PET-OMat-S (machine-learned potential) gives ordered PbGe₀.₇₅Sn₀.₂₅ (Cmm2, no. 35) (under biaxial strain of +1% in the (100) plane) (remark: doubtful: it relaxed to a cell whose proportions differ from the given one's by over 8%) a mean atomic volume of 35 Å^3/atom.